Calculated properties

Within r2SCAN, LaEuZnTaO6 (space group Pc, monoclinic) (remark: the magnetic order is undecided) is found to have a largest site-resolved magnetic moment of 6.64 μB, a spontaneous magnetization of 0.64 T and an energy gain of the FM state over the most stable alternative spin configuration of 1 meV per magnetic atom.